r2SCAN+rVV10 run on Hg5Cd12SnSe6S12 (Cm) finished: ΔEf = -0.57 eV atom⁻¹